Calculated properties

Pb3C2Ge (space group I-4m2); PET-OMAD-S (machine-learned potential); mean atomic volume 22.3 Å3/atom
rhombohedral AlGaO<sub>3</sub> (space group R3c); GGA-PBE; mean atomic volume 9.4 Å3/atom
cubic ScRuGe<sub>2</sub> (space group Fm-3m); GGA-PBE; mean atomic volume 16.1 Å3/atom
rhombohedral SnSiO<sub>4</sub> (space group R-3m); PW91 (remark: doubtful: it includes the strain energy of another functional's geometry); E<sub>f</sub> -1.84 eV atom⁻¹
WVO4 (space group P21/c), spins alternating (001) planes; vdW-DF-cx; net spin moment 0.00 μB per atom
hexagonal MnB<sub>2</sub> (space group P6/mmm); PW91 (remark: not the ground state); calculated E<sub>g</sub> 0.00 eV; vs measured: band gap 0 eV (a metal, no gap)
trigonal HfSeTe (space group P3m1), at a pressure of 2 GPa; PBE+D3(BJ); total DOS at the Fermi energy 0.261 states/eV per atom; mean carrier speed at the Fermi energy 4.386 10⁵ m/s
rocksalt ScN, under +2.25% shear between [110] and [001]; PW91; lowest optical phonon frequency at Γ (imaginary shown as negative) 283.8 cm⁻¹
tetragonal Hf<sub>2</sub>N (space group P4<sub>2</sub>/mnm), ε<sub>biax</sub> = -2.4% in the (110) plane; PET-OMat-S (machine-learned potential); mean atomic volume 15.1 Å3/atom
Co3PtNi3 (space group R3m), -2% uniaxial strain along [0001]; EAM (force field); mean atomic volume 11.5 Å3/atom
monoclinic Ge<sub>3</sub>CO<sub>8</sub> (space group C2); SevenNet-0+D3(BJ) (machine-learned potential) (remark: without LO-TO splitting); highest Γ-point phonon frequency 1032 cm⁻¹
hexagonal WMoO<sub>2</sub>S<sub>2</sub> (space group P-6m2), at a pressure of 2 GPa; PBE+D3(BJ); change in cell volume -3.119 %
Ho11Mn4Pb9 (space group Cmmm); GGA-PBE; E<sub>f</sub> -0.24 eV atom⁻¹
monoclinic Ta<sub>2</sub>Nb<sub>3</sub>C<sub>5</sub> (space group C2/m); LDA; DOS within ~0.2 eV of E<sub>F</sub> 0.336 states/eV per atom
L12 Fe3Pd (space group Pm-3m); SevenNet-l3i5 (machine-learned potential); VRH shear modulus G 24.81 GPa; Young's modulus (Voigt–Reuss–Hill average) 70.34 GPa; C11 150.9 GPa; C12 138.5 GPa; C44 56.34 GPa; Hill-averaged Poisson ratio 0.418
antiperovskite Ca3PbO (space group Pm-3m), -1% uniaxial strain along [110]; GGA-PBEsol; lowest optical phonon frequency at Γ (imaginary shown as negative) 102.6 cm⁻¹
orthorhombic TaNbN<sub>2</sub> (space group Amm2); GGA-PBEsol; E<sub>f</sub> -1.37 eV atom⁻¹
GeSb2Se4 (space group I-4m2); LDA; E<sub>f</sub> -0.11 eV atom⁻¹
rhombohedral InGaSSe (space group R3m), under uniaxial strain of +3% in the [11-20] direction, other dimensions fixed; HSE06@PBE; calculated E<sub>g</sub> 1.23 eV
monoclinic LiVF<sub>5</sub> (space group C2/c), FM ordering; GGA-PBEsol (remark: doubtful); maximum site-projected spin moment 0.941 μB
orthorhombic Pt<sub>2</sub>GeSi (space group Pmn2<sub>1</sub>), ε<sub>biax</sub> = +0.75% in the (010) plane; GGA-PBE; E<sub>strain</sub> 0.951 meV atom⁻¹; mean in-plane stress (negative in compression) 1.420 GPa
WMo<sub>3</sub>S<sub>8</sub>, 2D slab, uniaxial ε = +4.5% along the shortest lattice translation; r²SCAN; directionally averaged hole effective mass (harmonic mean) 1.802 m₀; E<sub>strain</sub> 21.70 meV atom⁻¹; uniaxial stress as force per unit width (positive for tension) 5.097 N/m
L21 Cu<sub>2</sub>CoSn; TPSS; net spin moment 0.34 μB per atom
MnFeNi6 (space group P4/mmm); LDA; E<sub>f</sub> -0.04 eV atom⁻¹
monoclinic GeSiO<sub>4</sub> (space group Cc), ε<sub>biax</sub> = +1.6% in the (001) plane; revPBE; mean atomic volume 16.1 Å3/atom
Ga5AlAs5Sb (space group P3m1); GFN1-xTB (tight binding); bulk modulus K 58 GPa
GeSi3C3Sn (space group P3m1), +1% uniaxial strain along [1-100]; GGA-PBEsol; mean atomic volume 14.0 Å3/atom
alpha-V<sub>2</sub>O<sub>5</sub>; PBE+D3(BJ); lowest optical phonon frequency at Γ (imaginary shown as negative) 67.97 cm⁻¹; direction-averaged optical dielectric constant 5.592; long-wavelength index of refraction (isotropic average) 2.365; vs measured: electronic permittivity 4, refractive index 2.42
tetragonal Zr<sub>3</sub>Si<sub>5</sub>C<sub>8</sub> (space group P-4), ε<sub>biax</sub> = +1.5% in the (100) plane; MS2; calculated E<sub>g</sub> 0.60 eV
rhombohedral InGaTe<sub>2</sub> (space group R-3m); GGA-PBEsol; in-plane ρλ product 11.86 10⁻¹⁶ Ω m²; c-axis resistivity scaling figure of merit (ρ<sub>0λ</sub>) 12.77 10⁻¹⁶ Ω m²
rhombohedral HgMnSSe (space group R3m); GGA-PBEsol; mean atomic volume 20.1 Å3/atom
tetragonal Fe<sub>7</sub>Co<sub>4</sub>Ni<sub>3</sub> (space group P4/mmm), ε_[001] = -0.75%, uniaxial; GGA-PBEsol (remark: doubtful); E<sub>strain</sub> 0.133 meV atom⁻¹